Simulation summary

* sodium tantalum oxide NaTaO2 in P6_3/mmc, no. 194, temperature: 300: HSE06 lattice thermal conductivity along the c axis at 300 K (BTE, HSE06) 6.72 W/(m·K)
* MgPt2Be2 intermetallic in P4/mbm, no. 127, (201) surface plane: r2SCAN work function φ 4.47 eV
* ZnB2Se4 in I-42m: r²SCAN+rVV10 modulus of rigidity 40 GPa, Young's modulus of elasticity 101 GPa
* hafnium tin oxide HfSnO4 in P2/c, no. 13: r2SCAN magnetic moment 0.00 Bohr magnetons per atom
* Mg2CdAs2 in I41/acd, temperature: 300: r2SCAN largest principal value of the r2SCAN BTE lattice thermal conductivity tensor at 300 K 1.11 W/(m·K), average LTC at 300 K excluding isotope scattering, from r2SCAN Boltzmann transport calculations 1.07 W/(m·K), four-phonon contribution to the total scattering rate of heat-carrying phonons at 300 K (BTE, r2SCAN) 11.9 %, Λ50 at 300 K (phonon BTE, r2SCAN) 55.3 nm, lattice thermal conductivity along the a axis at 300 K from the Boltzmann transport equation with r2SCAN 1.11 W/(m·K), lattice thermal conductivity along the b axis at 300 K (BTE, r2SCAN) 1.11 W/(m·K)
* CuZn2AlS4 in I-42m: HSE06 computed Eg^dir 3.02 eV, D_calc 3.76 g/cm3, energy above the convex hull of competing phases 1 meV/atom
* KAu5 intermetallic in P6/mmm, no. 191: PBEsol phonon-limited resistivity along the most conductive direction at 300 K 6.23 micro-ohm cm, maximum-to-minimum directional resistivity ratio 2.02, ρph(77 K) from Ziman's resistivity formula 2.11 micro-ohm cm, phonon-limited temperature coefficient of resistivity α (300 K) 0.340 % per K, Drude relaxation time at 300 K 17.6 fs, unscreened plasma energy ħω_p calculated with the PBEsol functional 5.44 eV
* holmium nickel ruthenium boride HoNi2RuB2 in Cmmm, no. 65: PBEsol V/N 11.3 Å³ per atom
* yttrium scandium oxide YScO3 in P6_3cm, no. 185: r2SCAN E_form -3.84 eV atom⁻¹
* Ba2C3FLi in P4/mbm, no. 127, (110) surface plane: r2SCAN (remark: perhaps lowered by a distortion) surface energy σ 0.74 J/m^2
* ordered Na2AlTa0.75Nb0.25O5 in P2_1/m, no. 11, (010) surface plane: r2SCAN surface energy σ 0.99 J/m^2
* ordered In0.75Ga0.25N in Pmn2_1, no. 31, gap: G0W0, wavelength: 193, period: 100, width: 30, height: 150: Meep, on r²SCAN with the gap of G0W0@r²SCAN wire-grid polarizer extinction ratio at 193 nm 45.4 dB, transmittance of the wire-grid polariser at a wavelength of 193 nm 27 %